Computed values

An In atom (bonded to 5 O at 2.06 to 2.24 Å) in amorphous InGaZnO4 of low density (5.53 g/cm³) (defect-free, quenched sample 6) was studied in r2SCAN with semicore states (remark: such values missed their lab check, which had only other elements; a learned potential made the glass), where its ¹¹⁵In NQCC (C_Q) equals 199 MHz.
An In atom (bonded to 6 O; 3.86 Å from the defect) at interstitial H (charge +1; as a hydroxyl; nearest metals Zn at 2.2 Å, Ga at 2.5 Å, In at 2.6 Å, In at 2.9 Å and In at 2.9 Å) in amorphous mixed oxide of indium, gallium and zinc in the atomic proportions 3:1:2 was studied in HSE06 on r2SCAN geometries (remark: such values missed their lab check, which had only other elements; a learned potential made the glass), where its ¹¹⁵In NQCC (C_Q) equals -192 MHz.
Within DFT-r2SCAN, an In atom (bonded to 6 O at 2.09 to 2.29 Å) in amorphous mixed oxide of indium, gallium and zinc in the atomic proportions 4:2:3 (quenched sample no. 5, free of defects) (remark: such values missed their lab check, which had only other elements; a learned potential made the glass; the sign means little, as η is near 1) is found to have a ¹¹⁵In NQCC (C_Q) of 195 MHz and an EFG tensor asymmetry of 0.90.
An In atom (with a share of the trapped electrons; neighbours O at 2.11, 2.13 and 2.18 Å; nearest metal In at 2.87 Å; 6.32 Å from the defect) at interstitial H (charge -1; as a hydroxyl; nearest metals Ga at 2.6 Å, In at 2.6 Å, Ga at 2.6 Å, In at 2.7 Å and Ga at 3.1 Å) in amorphous mixed oxide of indium, gallium and zinc in the atomic proportions 2:2:1 was studied in HSE06 on r2SCAN geometries (remark: such values missed their lab check, which had only other elements; a learned potential made the glass; it may ionize in a larger cell; metals trap two of the electrons, and in HSE06 such forms are almost never as stable as charge +1), where its ¹¹⁵In NQCC (C_Q) equals -309 MHz and its EFG tensor asymmetry equals 0.13.
An In atom (bonded to 6 O; 3.92 Å from the defect) at interstitial H (charge -1; as H on metal; nearest metals Zn at 1.7 Å, In at 1.9 Å, In at 2.9 Å, Zn at 3.1 Å and In at 3.5 Å) in amorphous mixed oxide of indium, gallium and zinc in the atomic proportions 5:1:3 was studied in DFT-r2SCAN (remark: such values missed their lab check, which had only other elements; a learned potential made the glass; usually not the lowest form at this charge; includes a lasting rearrangement of the glass), where its ¹¹⁵In NQCC (C_Q) equals 134 MHz and its EFG tensor asymmetry equals 0.73.
An In atom (bonded to 6 O; to 5 O without the defect; 3.82 Å from the defect) at an O vacancy (charge 0; the missing O was bonded to 1 Ga and 3 Zn; nearest metals Zn at 1.4 Å, Zn at 1.6 Å, Zn at 2.0 Å, Ga at 2.5 Å and Zn at 2.9 Å) in amorphous mixed oxide of indium, gallium and zinc in the atomic proportions 1:3:6 was studied in DFT-r2SCAN (remark: such values missed their lab check, which had only other elements; a learned potential made the glass), where its ¹¹⁵In NQCC (C_Q) equals 210 MHz and its EFG tensor asymmetry equals 0.14.
Within LAK on r2SCAN geometries, an In atom (bonded to 6 O; 3.77 Å from the defect) at an O vacancy (charge +2; the missing O was bonded to 4 In; nearest metals In at 2.3 Å, In at 2.5 Å, In at 2.6 Å, In at 2.7 Å and Zn at 3.2 Å) in amorphous In-Zn oxide (In:Zn = 5:1) (remark: such values missed their lab check, which had only other elements; a learned potential made the glass; the sign means little, as η is near 1) is found to have a ¹¹⁵In NQCC (C_Q) of 168 MHz.
Within DFT-r2SCAN, an In atom (bonded to 5 O; 3.00 Å from the defect) at an O vacancy (charge +2; the missing O was bonded to 2 In and 1 Ga; nearest metals In at 2.4 Å, Ga at 2.6 Å, Ga at 2.8 Å, In at 3.0 Å and Ga at 3.2 Å) in amorphous In-Ga-Zn oxide (In:Ga:Zn = 1:2:1) (remark: such values missed their lab check, which had only other elements; a learned potential made the glass) is found to have a ¹¹⁵In NQCC (C_Q) of -298 MHz and an EFG tensor asymmetry of 0.73.
An In atom (with a share of the trapped electrons; neighbours O at 2.16, 2.19, 2.30, 2.56 and 2.57 Å; nearest metal Zn at 2.77 Å; 2.01 Å from the defect) at an O vacancy (charge 0; the missing O was bonded to 2 In and 2 Zn; nearest metals Zn at 1.7 Å, In at 2.0 Å, In at 2.1 Å, Zn at 2.4 Å and In at 3.2 Å) in amorphous mixed oxide of indium, gallium and zinc in the atomic proportions 1:1:2 was studied in DFT-r2SCAN (remark: such values missed their lab check, which had only other elements; a learned potential made the glass), where its ¹¹⁵In NQCC (C_Q) equals -296 MHz and its EFG tensor asymmetry equals 0.57.
Within DFT-r2SCAN, an In atom (bonded to 5 O; 2.73 Å from the defect) at interstitial H (charge -1; as a hydroxyl; nearest metals In at 2.6 Å, In at 2.6 Å, Zn at 2.7 Å, In at 2.7 Å and Zn at 2.7 Å) in a-InZnO (In:Zn = 1:1) (remark: such values missed their lab check, which had only other elements; a learned potential made the glass; the structure isn't a minimum in HSE06; it may ionize in a larger cell; metals trap two of the electrons, and in HSE06 such forms are almost never as stable as charge +1; includes a lasting rearrangement of the glass) is found to have a ¹¹⁵In NQCC (C_Q) of 374 MHz and an EFG tensor asymmetry of 0.61.
Within LAK on r2SCAN geometries, an In atom (bonded to 5 O; to 6 O without the defect; 2.33 Å from the defect) at an O vacancy holding one H (charge +1; as H on metal; the missing O was bonded to 1 In and 2 Ga; nearest metals Ga at 1.9 Å, Ga at 2.0 Å, In at 2.3 Å, In at 3.3 Å and Ga at 3.5 Å) in a-InGaO (In:Ga = 1:2) (remark: such values missed their lab check, which had only other elements; a learned potential made the glass) is found to have a ¹¹⁵In NQCC (C_Q) of 345 MHz.
Within DFT-r2SCAN, an In atom (bonded to 5 O at 2.06 to 2.43 Å) in amorphous In-Ga oxide (In:Ga = 1:1) (defect-free, quenched sample 4) (remark: such values missed their lab check, which had only other elements; a learned potential made the glass) is found to have a ¹¹⁵In NQCC (C_Q) of -166 MHz and an EFG tensor asymmetry of 0.72.
An In atom (bonded to 6 O; 3.44 Å from the defect) at interstitial H (charge -1; as a hydroxyl; nearest metals In at 2.6 Å, Ga at 2.7 Å, In at 2.7 Å, In at 3.1 Å and Zn at 3.2 Å) in amorphous mixed oxide of indium, gallium and zinc in the atomic proportions 10:1:1 was studied in DFT-r2SCAN (remark: such values missed their lab check, which had only other elements; a learned potential made the glass; metals trap two of the electrons, and in HSE06 such forms are almost never as stable as charge +1; includes a lasting rearrangement of the glass), where its ¹¹⁵In NQCC (C_Q) equals 160 MHz and its EFG tensor asymmetry equals 0.82.
An In atom (bonded to 5 O; 3.78 Å from the defect) at an O vacancy holding one H (charge +1; as H on metal; the missing O was bonded to 3 In; nearest metals In at 2.0 Å, In at 2.2 Å, In at 2.5 Å, In at 3.2 Å and In at 3.7 Å) in amorphous In2O3 was studied in DFT-r2SCAN (remark: such values missed their lab check, which had only other elements; a learned potential made the glass), where its ¹¹⁵In NQCC (C_Q) equals -304 MHz and its EFG tensor asymmetry equals 0.22.
An In atom (bonded to 5 O; to 6 O without the defect; 3.59 Å from the defect) at an O vacancy holding one H (charge -1; as H on metal; the missing O was bonded to 4 In; nearest metals Ga at 1.6 Å, In at 2.2 Å, In at 2.3 Å, In at 2.6 Å and In at 3.7 Å) in a-InGaO (In:Ga = 3:1) was studied in LAK on r2SCAN geometries (remark: such values missed their lab check, which had only other elements; a learned potential made the glass; it may ionize in a larger cell; metals trap two of the electrons, and in HSE06 such forms are almost never as stable as charge +1), where its ¹¹⁵In NQCC (C_Q) equals 330 MHz.
Within HSE06 on r2SCAN geometries, an In atom (bonded to 5 O; 2.99 Å from the defect) at interstitial H (charge -1; as H on metal; nearest metals In at 1.9 Å, In at 1.9 Å, In at 2.8 Å, In at 3.0 Å and In at 3.3 Å) in a-InGaO (In:Ga = 2:1) (remark: such values missed their lab check, which had only other elements; a learned potential made the glass; usually not the lowest form at this charge; includes a lasting rearrangement of the glass) is found to have a ¹¹⁵In NQCC (C_Q) of -138 MHz.
An In atom (bonded to 5 O; 3.72 Å from the defect) at an O vacancy holding one H (charge +1; as H on metal; the missing O was bonded to 1 In, 1 Ga and 1 Zn; nearest metals Zn at 1.8 Å, Ga at 2.0 Å, In at 2.7 Å, Zn at 3.3 Å and Zn at 3.4 Å) in amorphous mixed oxide of indium, gallium and zinc in the atomic proportions 5:1:6 was studied in HSE06 on r2SCAN geometries (remark: such values missed their lab check, which had only other elements; a learned potential made the glass), where its ¹¹⁵In NQCC (C_Q) equals -273 MHz.
Within DFT-r2SCAN, an In atom (neighbours O at 2.15, 2.18, 2.19, 2.26 and 2.43 Å; H at 1.77 Å; nearest metal Zn at 3.10 Å; 1.77 Å from the defect) at interstitial H (charge -1; as H on metal; nearest metals In at 1.8 Å, Ga at 2.4 Å, Zn at 2.6 Å, Zn at 2.7 Å and Ga at 3.3 Å) in amorphous mixed oxide of indium, gallium and zinc in the atomic proportions 1:1:4 (remark: such values missed their lab check, which had only other elements; a learned potential made the glass; usually not the lowest form at this charge) is found to have a ¹¹⁵In NQCC (C_Q) of -331 MHz and an EFG tensor asymmetry of 0.58.
An In atom (bonded to 5 O at 2.06 to 2.28 Å) in amorphous In-Ga-Zn oxide (In:Ga:Zn = 2:1:1) (defect-free, quenched sample 2) was studied in r2SCAN with semicore states (remark: such values missed their lab check, which had only other elements; a learned potential made the glass), where its ¹¹⁵In NQCC (C_Q) equals 193 MHz.
Within LAK on r2SCAN geometries, an In atom (bonded to 5 O at 2.06 to 2.30 Å) in a-InZnO (In:Zn = 1:5) (quenched sample no. 1, free of defects) (remark: such values missed their lab check, which had only other elements; a learned potential made the glass) is found to have a ¹¹⁵In NQCC (C_Q) of -221 MHz.
Within DFT-r2SCAN, an In atom (bonded to 6 O; 3.54 Å from the defect) at interstitial H (charge +1; as a hydroxyl; nearest metals Zn at 2.4 Å, In at 2.5 Å, In at 2.6 Å, In at 2.7 Å and In at 2.7 Å) in amorphous mixed oxide of indium, gallium and zinc in the atomic proportions 4:1:1 (remark: such values missed their lab check, which had only other elements; a learned potential made the glass; the sign means little, as η is near 1) is found to have a ¹¹⁵In NQCC (C_Q) of -78 MHz and an EFG tensor asymmetry of 0.99.